Computed values

| crystal | space group | functional | result |
|---|---|---|---|
| ThSr4N4 | C2/m | r2SCAN meta-GGA | minimum strontium–nitrogen bond distance d_min 2.51 angstrom; minimum thorium–nitrogen bond distance d_min 2.51 angstrom |
| CeCoH6 | R-3m | r2SCAN meta-GGA | minimum cobalt–hydrogen bond distance d_min 1.51 angstrom; minimum cerium–hydrogen bond distance d_min 2.47 angstrom |
| CuTlRbCl4 | P2_1/m | r2SCAN+rVV10 | minimum copper–chlorine bond distance d_min 2.20 angstrom; minimum thallium–chlorine bond distance d_min 3.14 angstrom; minimum rubidium–chlorine bond distance d_min 3.24 angstrom |
| Fe2CaB6 | Immm | r2SCAN meta-GGA | smallest boron–boron separation d_min 1.73 angstrom; minimum iron–boron bond distance d_min 2.07 angstrom; minimum calcium–boron bond distance d_min 2.76 angstrom |
| Ti2MnCoRh2Ga2 | P-4m2 | r2SCAN meta-GGA | minimum titanium–cobalt bond distance d_min 2.58 angstrom; minimum titanium–rhodium bond distance d_min 2.58 angstrom; minimum cobalt–gallium bond distance d_min 2.59 angstrom; minimum rhodium–gallium bond distance d_min 2.59 angstrom; minimum manganese–gallium bond distance d_min 2.64 angstrom |
| Sc(NH3)(NH2)F2 | P21/c | r2SCAN+rVV10 | minimum nitrogen–hydrogen bond distance d_min 1.02 angstrom; minimum hydrogen–fluorine bond distance d_min 1.94 angstrom; minimum scandium–fluorine bond distance d_min 1.96 angstrom |
| Mn3VTa2 | P4/mmm | r2SCAN meta-GGA | minimum vanadium–manganese bond distance d_min 2.53 angstrom; minimum tantalum–manganese bond distance d_min 2.61 angstrom |
| C12H32Br2NiO4S6 | P-1 | r2SCAN+rVV10 | minimum hydrogen–oxygen bond distance d_min 0.97 angstrom; minimum hydrogen–carbon bond distance d_min 1.09 angstrom; minimum carbon–sulfur bond distance d_min 1.81 angstrom; minimum hydrogen–bromine bond distance d_min 2.30 angstrom; minimum nickel–sulfur bond distance d_min 2.36 angstrom |
| CoTa2S6 | C2/m | r2SCAN+rVV10 | minimum cobalt–sulfur bond distance d_min 2.20 angstrom; minimum tantalum–sulfur bond distance d_min 2.48 angstrom |
| Sc2FeZn | P4/mmm | r2SCAN meta-GGA | minimum scandium–iron bond distance d_min 2.80 angstrom; minimum scandium–zinc bond distance d_min 2.89 angstrom |
| SrPb3Sn2Se6 | C2/m | r2SCAN+rVV10 | minimum tin–selenium bond distance d_min 3.00 angstrom; minimum lead–selenium bond distance d_min 3.05 angstrom; minimum strontium–selenium bond distance d_min 3.06 angstrom |
| Fe3Sc2Si4 | P2_1/c | r2SCAN meta-GGA | minimum iron–silicon bond distance d_min 2.33 angstrom; minimum scandium–silicon bond distance d_min 2.65 angstrom |
| NaLiPu2S4 | Cmcm | r2SCAN meta-GGA | minimum lithium–sulfur bond distance d_min 2.37 angstrom; minimum plutonium–sulfur bond distance d_min 2.78 angstrom; minimum sodium–sulfur bond distance d_min 2.98 angstrom |
| ThWO7Te | P2_1/c | r2SCAN meta-GGA | minimum tungsten–oxygen bond distance d_min 1.75 angstrom; minimum tellurium–oxygen bond distance d_min 1.89 angstrom; minimum thorium–oxygen bond distance d_min 2.36 angstrom |
| Mg2Ag5Au5 | C2/m | r2SCAN meta-GGA | minimum magnesium–gold bond distance d_min 2.81 angstrom; minimum magnesium–silver bond distance d_min 2.83 angstrom; smallest silver–silver separation d_min 2.87 angstrom; minimum silver–gold bond distance d_min 2.87 angstrom |
| CeC2O6 | I-42d | r2SCAN meta-GGA | minimum carbon–oxygen bond distance d_min 1.27 angstrom; minimum cerium–oxygen bond distance d_min 2.28 angstrom |